DFT results

Within r²SCAN, tetragonal SnIn2CdAs4 [#121] is found to have an atomic volume of 28 Å3/atom. Within r²SCAN, palmierite-type Nb2Ba3O8 is found to have an enthalpy of formation of -3.2 eV atom⁻¹. Ag2CdSiTe4 [I-42m] was studied in AFQMC on cohesion (with the RPA's size correction), where its E_coh (AFQMC) equals 2.847 eV atom⁻¹ and its correlation fraction of the cohesive energy (E_coh^corr/E_coh) equals 52 %. In the lab, SiC (F-43m) shows a formation enthalpy of -65.3 kJ/mol (β, cubic, 298 K). 3C-SiC [#216] was studied in r²SCAN, where its enthalpy of formation equals -0.3 eV atom⁻¹. The (210) surface of MnP-type FeP [Pnma] was studied in r²SCAN, where its E_vac − EF equals 4.9 eV. CeCu4Al2 [I4/mmm] was studied in r²SCAN, where its magnetic moment equals 0.0 μB per atom. double perovskite NbScCa2O6 was studied in r²SCAN, where its magnetic moment equals 0.0 μB per atom. Within the RPA on the volume (on r2SCAN's orbitals), tetragonal InMg2CuS4 [#121] is found to have a RPA equilibrium volume of 21.88 Å3/atom.